Calculated properties

Task: estimate the r²SCAN result for hexagonal strontium disilicide (P63mc) (at the lattice parameters of BaSi2) (remark: doubtful).
Answer: phonon-limited in-plane resistivity ρ_ab at 300 K 57.14 uOhm cm, phonon-limited resistivity along the c axis at 300 K 34.56 uOhm cm, total EPC strength λ 0.131 and electron mean free path λ (300 K) 23.46 nm